Simulation summary

formula; symmetry; case; theory; calculated band-gap energy [eV]
Ta2TiCo9; P-3m1; -1.5% biaxial strain in the (0001) plane; HSE; 0.00